Simulation summary

formula, symmetry, functional, HSE06 lattice thermal conductivity in the a direction at 300 K from the phonon BTE [W/mK], lattice thermal conductivity κb at 300 K from HSE06 BTE calculations [W/mK], BTE-predicted c-direction phonon thermal conductivity κph at 300 K in HSE06 [W/mK], thermal-conductivity-weighted median phonon mean free path at 300 K from HSE06 BTE calculations [nm], orientation-averaged phonon thermal conductivity at 300 K excluding phonon-isotope scattering (BTE with the HSE06 hybrid functional) [W/mK], "relative weight of the four-phonon channel in the scattering of phonons that carry heat, from HSE06-based Boltzmann transport at 300 K [%]"
Si7C, "P-43m, cubic", HSE06, 95.39, 95.39, 95.39, 262.2, 100.57, 4.7